Crystal, Case, Functional, Remark, Result
free pair of neutral lanthanum and lead atoms, "state: lowest found, energy reference: free atoms", scalar-relativistic ωB97M-V, not checked against measurements, V(r = 0.4 Å) 9612.2 eV; V(r = 0.45 Å) 6766.6 eV; V(r = 0.5 Å) 4916.5 eV; V(r = 0.6 Å) 2709.8 eV; V(r = 0.7 Å) 1572.3 eV; V(r = 0.8 Å) 962.0 eV
free pair of neutral rhenium and osmium atoms, "state: lowest found, energy reference: free atoms", scalar-relativistic ωB97M-V, "not checked against measurements; lacks spin-orbit coupling, which matters here", V(r = 1.8 Å) 0.503 eV; V(r = 2 Å) -1.397 eV